I-4 ZnGa2Se4(100) on F-43m ZnSe(100) / r²SCAN+rVV10 with HSE06 band edges / band offset VBM(film) − VBM(substrate) -0.112 eV / band offset CBM(film) − CBM(substrate) -0.0255 eV
wurtz-kesterite Ag2ZnSiS4(010) with a cubic BaSe(100) overlayer / r²SCAN+rVV10 with HSE06 band edges / band offset VBM(film) − VBM(substrate) 0.616 eV / band offset CBM(film) − CBM(substrate) 0.303 eV